Mo₂Ru₂CN (Pm), neutral ruthenium vacancy (V_Ru) (next to 1 C and 2 N), periodic cell with 36 atoms; r²SCAN-L; density of states within about 0.4 eV of the Fermi energy 0.634 states/eV per atom
LaAl₂C₂ (P3̄m1); GGA-PBEsol; density of states within about 0.4 eV of the Fermi energy 0.240 states/eV per atom
Au₂Ag₂SnBi (I4mm), neutral antisite gold on the bismuth sublattice (Au_Bi), periodic cell with 30 atoms; r²SCAN+SOC; density of states within about 0.4 eV of the Fermi energy 0.340 states/eV per atom
LaCo₂BP (I4mm), yttrium replacing lanthanum (Y_La), substituted fraction x = 1/5; MS-B86bl; density of states within about 0.4 eV of the Fermi energy 0.530 states/eV per atom
Ta₃W₁₃ (Amm2); GGA-PBEsol; density of states within about 0.4 eV of the Fermi energy 0.408 states/eV per atom
AuCu₃Sn₂Bi₂ (P3m1); rev-vdW-DF2; density of states within about 0.4 eV of the Fermi energy 0.402 states/eV per atom
In₃S₄ (I4₁/amd); r²SCAN; density of states within about 0.4 eV of the Fermi energy 0.324 states/eV per atom
Sr2MgPd4Sb3 (P-4m2), Bi substituting for Sb (5-fold site), 16.7% Bi; EV93; density of states within about 0.4 eV of the Fermi energy 0.436 states/eV per atom